Crystal & Space group & Case & Theory & Calculated energy gap [eV] \\
\hline
AgPd4Ca2Sb3 & P-4m2, #115 & - & HISS+SOC & 0.00 \\
Zn2HgCdTe4 & Cm, #8 & -1% equibiaxial strain in (001) & DFT (r2SCAN) & 0.83 \\